Simulation summary

At the r²SCAN level, Na2GeO3 in Cmc21 (-1.5% biaxial strain in the (001) plane) shows an energy relative to the unstrained cell of 2.993 meV/atom and a mean in-plane stress, positive in tension of -2.139 GPa.

According to GGA-PBEsol, GeSi5N8 in No. 6 (+1.6% biaxial strain in the (001) plane) (remark: doubtful) has an energy relative to the unstrained cell of 7.397 meV/atom.

At the optB88-vdW level, gamma-gallium selenide (+1% biaxial strain in the (0001) plane) shows an energy relative to the unstrained cell of 1.760 meV/atom and a mean in-plane stress, positive in tension of 1.031 GPa.

According to r²SCAN, Sr2HgB2O6 in R-3m (-1% biaxial strain in the (0001) plane) has an energy relative to the unstrained cell of 2.282 meV/atom and a mean in-plane stress, positive in tension of -2.540 GPa.

At the PET-OMat-S+D3(BJ) (machine-learned potential) level, MgZn3O4 in No. 25 (+1.6% uniaxial strain along [100]) shows an energy relative to the unstrained cell of 1.122 meV/atom and a uniaxial stress, positive in tension of 1.878 GPa.

According to SevenNet-0 (machine-learned potential), Mg10ZnPb in No. 189 (+1.5% biaxial strain in the (0001) plane) has an energy relative to the unstrained cell of 1.204 meV/atom and a mean in-plane stress, positive in tension of 0.583 GPa.

At the EAM (force field) level, Au4Ag in No. 12 (+1.5% uniaxial strain along [010]) shows an energy relative to the unstrained cell of 0.965 meV/atom and a uniaxial stress, positive in tension of 1.171 GPa.

At the PET-OMat-S (machine-learned potential) level, Hf3ZrN4 in I4/mmm (+2.4% biaxial strain in the (110) plane, other dimensions held) shows an energy relative to the unstrained cell of 23.07 meV/atom and a mean in-plane stress, positive in tension of 12.42 GPa.

At the r²SCAN level, Ti2SnO6 in No. 5 (-1% biaxial strain in the (001) plane) shows an energy relative to the unstrained cell of 0.689 meV/atom and a mean in-plane stress, positive in tension of -0.251 GPa.

At the rigid-ion Morse (force field) level, Ba2TiSnO6 in No. 38 (-1% uniaxial strain along [001]) (remark: doubtful) shows an energy relative to the unstrained cell of 1.013 meV/atom and a uniaxial stress, positive in tension of -2.433 GPa.

According to PET-OMat-S (machine-learned potential), SnGeSe4 in No. 14 (+1.6% uniaxial strain along [010], other dimensions held) has an energy relative to the unstrained cell of 1.108 meV/atom and a uniaxial stress, positive in tension of 0.800 GPa.

At the GGA-PBE level, SnGe2SeTe2 in No. 44 (+3.6% biaxial strain in the (001) plane) (remark: doubtful) shows an energy relative to the unstrained cell of 18.99 meV/atom.